Computed values

- GaSb (F4̄3m), perfect dislocation of 60° character, Burgers vector 1/2⟨110⟩, line along ⟨110⟩, glide plane (111), core structure: Ga core: glide set, with a 5/7 ring and a single period; Sb core: glide set, with a 5/7 ring and its core atoms paired along the line, dipole array with cores 21 Å apart: HSE06 on r²SCAN geometries (remark: the same calculation in r2SCAN missed its lab check) average excess core energy per unit length of the Ga and Sb cores over the most stable r2SCAN structure 0.021 eV/Å
- NiGe₂ (Cmce), crystal structure from r²SCAN, lattice constants ordered c < b < a: r²SCAN Sharvin conductance per unit area through the (001) plane 0.637 ×10¹⁵ S/m², Sharvin conductance per unit area through the (100) plane 0.395 ×10¹⁵ S/m², Sharvin conductance per unit area through the (010) plane 0.638 ×10¹⁵ S/m², Sharvin conductance per unit area through the (110) plane 0.618 ×10¹⁵ S/m², Sharvin conductance per unit area through the (101) plane 0.623 ×10¹⁵ S/m², Sharvin conductance per unit area through the (011) plane 0.673 ×10¹⁵ S/m²